DFT results

1. Al2Nb3C in P4_132, neutral V_Nb, in the niobium-rich limit: r2SCAN unrelaxed defect formation energy 4.22 eV
2. C17H10F4N2 in P-1: r2SCAN+rVV10 shifted to the HSE06 gap Abbe number Vd 7.4
3. TbPt2Sn in P63/mmc: r2SCAN electric field gradient Vzz at Pt -9.43 ×10²¹ V/m², asymmetry parameter of the electric field gradient at Pt 0.00
4. InIr2Mg2 in P4/mbm, 193Ir Mössbauer resonance: r2SCAN quadrupolar splitting for Ir 1.48 mm/s, electric field gradient Vzz at Ir 9.58 ×10²¹ V/m², asymmetry parameter of the electric field gradient at Ir 0.02